DFT results

amorphous InGaZnO4 quenched at 3 K/ps, Zn atom (bonded to 5 O at 1.97 to 2.42 Å), quenched sample no. 3, free of defects by DFT-r2SCAN (remark: such values missed their lab check; a learned potential made the glass) -> ⁶⁷Zn quadrupole coupling C_Q (eQV_zz/h) 20.8 MHz, electric field gradient asymmetry parameter 0.85